Simulation summary

* NiCuSb2 (Pmma): r2SCAN shear modulus G 41 GPa, tensile modulus 108 GPa
* CaUO4 (Cmmm): r2SCAN shear modulus G 48 GPa, tensile modulus 126 GPa
* Ca4 O12 Sn3 Ti1 (R3c): r2SCAN shear modulus G 80 GPa, tensile modulus 206 GPa
* B2 Ta1 W1 (C2/m): r2SCAN shear modulus G 212 GPa, tensile modulus 524 GPa
* Cu(NO3)2 (P21/c): r2SCAN+U+rVV10 shear modulus G 8 GPa, tensile modulus 21 GPa
* Be3 Cu2 Ni4 Si3 (P2_1): r2SCAN shear modulus G 87 GPa, tensile modulus 226 GPa
* Zr24GeO47 (P1): r2SCAN shear modulus G 79 GPa, tensile modulus 208 GPa
* Fe1 Mo1 Sn1 (F-43m): r2SCAN shear modulus G 64 GPa, tensile modulus 172 GPa
* CrNb2SiO10 (P-4): r2SCAN+rVV10 shear modulus G 55 GPa, tensile modulus 128 GPa
* B1 Be4 P1 S4 (Pmn2_1): r2SCAN shear modulus G 83 GPa, tensile modulus 198 GPa
* N4 Sc4 Zr1 (R-3m): r2SCAN shear modulus G 94 GPa, tensile modulus 236 GPa
* As2 Cd1 La2 P2 (P2_1): r2SCAN shear modulus G 38 GPa, tensile modulus 96 GPa